1. amorphous HfO2 with 6.7 OH per nm², reaction C3H3N2* + H* → imidazole at a full inhibitor layer of imidazole (bound by imidazole + OH* → C3H3N2* + H2O; 3.3 per nm²), 1.19 nm² cell: transition-state theory on ωB97M-V//r²SCAN+rVV10 (remark: r2SCAN+rVV10 missed its lab check on layers' densities and losses; one patch of a glass that a learned potential made) log10(kf/s⁻¹) at 250 °C 11.0
2. bare tungsten(110), reaction C2H5S* → C2H4 + SH* at a full inhibitor layer of diethyl disulfide (bound by Et2S2 → 2 C2H5S*; 2.7 per nm²), supercell area of 1.48 nm²: transition-state theory on optB88-vdW//r²SCAN+rVV10 (remark: r2SCAN+rVV10 missed its lab check on layers' densities and losses; with estimated vibrations) log10(kf/s⁻¹) at 250 °C -1.1
3. w-CoO(0001) with a bridging OH density of 5.7 × 10¹⁴ cm⁻² (Co native oxide model), reaction C2H5O* → C2H4 + OH* at a full inhibitor layer of ethanol (bound by EtOH + OH* → C2H5O* + H2O; 5.7 per nm²), supercell area of 1.40 nm²: transition-state theory on HSE06-D3(BJ)//r²SCAN+rVV10 (remark: r2SCAN+rVV10 missed its lab check on layers' densities and losses; the initial surface has a lower form; the reference surface relaxed to a lower form; with estimated vibrations) log10(kf/s⁻¹) at 250 °C -5.1
4. bare cubic TaN(100), distorted, reaction C2H3O2* → C2H3O* + O* at a full inhibitor layer of acetic acid (bound by AcOH → C2H3O2* + ½ H2; 5.2 per nm²), 1.54 nm² cell: transition-state theory on optB88-vdW//r²SCAN+rVV10 (remark: r2SCAN+rVV10 missed its lab check on layers' densities and losses; a structure isn't fully relaxed; the ideal slab's distortion is peculiar to this cell; with estimated vibrations) log10(kf/s⁻¹) at 250 °C -5.3